First-principles data

[r2SCAN] Ba2HgIn3 (space group Cm, No. 8): calculated density = 7.03 g/cm3, E_hull (compound itself excluded from the hull) = 10 meV atom⁻¹, cohesive energy (E_coh) = 2.59 eV per atom, Fermi-level density of states = 0.41 per eV per atom
[r2SCAN] B2 TiRu (space group Pm-3m, No. 221), spin polarization neglected: calculated density = 8.58 g/cm3, cohesive energy (E_coh) = 6.33 eV per atom, Fermi-level density of states = 0.226 per eV per atom
[r2SCAN] MgCdZn2S4 (space group I-4, No. 82): calculated density = 3.79 g/cm3, E_hull (compound itself excluded from the hull) = 17 meV atom⁻¹, cohesive energy (E_coh) = 3.29 eV per atom
[r2SCAN] Co3InSn2 (space group P6/mmm): calculated density = 8.53 g/cm3, E_hull (compound itself excluded from the hull) = 34 meV atom⁻¹, cohesive energy (E_coh) = 3.82 eV per atom, Fermi-level density of states = 0.31 per eV per atom
[r2SCAN] ScSe2 (space group C2/m, No. 12): calculated density = 4.59 g/cm3, E_hull (compound itself excluded from the hull) = 58 meV atom⁻¹, cohesive energy (E_coh) = 4.61 eV per atom
[r2SCAN+rVV10] Sr3Al2P4 (space group C2/c): calculated density = 3.30 g/cm3, E_hull (compound itself excluded from the hull) = -50 meV atom⁻¹, cohesive energy (E_coh) = 4.25 eV per atom
[r2SCAN] Ti6Ga2H (space group P-3m1, No. 164): calculated density = 5.45 g/cm3, E_hull (compound itself excluded from the hull) = 16 meV atom⁻¹, cohesive energy (E_coh) = 4.41 eV per atom, Fermi-level density of states = 0.54 per eV per atom
[r2SCAN] GaSiO3 (space group I4_1/a, No. 88): calculated density = 3.08 g/cm3, E_hull (compound itself excluded from the hull) = 133 meV atom⁻¹, cohesive energy (E_coh) = 5.59 eV per atom
[r2SCAN] PbRe2O6 (space group R-3m), no spin: calculated density = 9.53 g/cm3, cohesive energy (E_coh) = 5.51 eV per atom, Fermi-level density of states = 0.507 per eV per atom
[r2SCAN] CaNiN (space group P4_2/mmc, No. 131): calculated density = 4.28 g/cm3, cohesive energy (E_coh) = 4.60 eV per atom
[r2SCAN] Th (space group Fm-3m, No. 225): calculated density = 12.04 g/cm3, cohesive energy (E_coh) = 5.94 eV per atom, Fermi-level density of states = 1.155 per eV per atom [experiment: density 11.7 g/cm³ (fcc (α)), cohesive energy 136.6 kcal/mol (fcc, heat of sublimation)]
[r2SCAN] La8Ge5S (space group I-4): calculated density = 6.21 g/cm3, E_hull (compound itself excluded from the hull) = 39 meV atom⁻¹, cohesive energy (E_coh) = 4.97 eV per atom, Fermi-level density of states = 0.70 per eV per atom
[r2SCAN] Cs2ZrO3 (space group Cmcm, No. 63): calculated density = 5.15 g/cm3, E_hull (compound itself excluded from the hull) = -70 meV atom⁻¹, cohesive energy (E_coh) = 5.25 eV per atom [experiment: density 5.2 g/cm³ (orthorhombic, theoretical (X-ray) density)]
[r2SCAN] HfMoTc2 (space group Fm-3m): calculated density = 12.24 g/cm3, E_hull (compound itself excluded from the hull) = -12 meV atom⁻¹, cohesive energy (E_coh) = 6.45 eV per atom, Fermi-level density of states = 0.35 per eV per atom
[r2SCAN] V12CoAl3 (space group Pmmm, No. 47): calculated density = 5.87 g/cm3, E_hull (compound itself excluded from the hull) = 79 meV atom⁻¹, cohesive energy (E_coh) = 4.64 eV per atom, Fermi-level density of states = 1.15 per eV per atom
[r2SCAN] Mg2ZnO3 (space group P-3m1): calculated density = 4.75 g/cm3, E_hull (compound itself excluded from the hull) = 34 meV atom⁻¹, cohesive energy (E_coh) = 4.73 eV per atom